{"formula": "rutile TiO2", "case": "(100) film strained 50% of the way to the lattice of RuO2, space group Pnn2", "xc": "r2SCAN+rVV10", "remark": "not checked against measurements", "mean bond distance around Ti [angstrom]": 1.958, "length of the shortest bond to any titanium atom [angstrom]": 1.913, "ECN of Ti": 5.9, "maximum atomic displacement of Ti relative to its ideal position [angstrom]": 0.07, "maximum atomic displacement of O relative to its ideal position [angstrom]": 0.01}
{"formula": "anatase-phase TiO2 with 1 Al substituted for Ti and 1 Li inserted interstitially in a cell of 16 formula units", "case": "lowest in energy of the arrangements tried, cell shape and volume relaxed, space group C2", "xc": "r2SCAN+rVV10", "remark": "not checked against measurements", "mean bond distance around Ti [angstrom]": 1.946, "ECN of Ti": 5.9, "mean bond distance around Al [angstrom]": 1.909, "ECN of Al": 6, "mean bond distance around Li [angstrom]": 1.876, "ECN of Li": 4}